Simulation summary

compound	system	functional	min. d(C–Ru), adsorbate C to surface Ru [Å]
CH2 on O-precovered Ru(0001) (quarter monolayer, hcp hollows, 2×2 periodicity)	coverage 0.99 per nm², intact	RPBE	2.05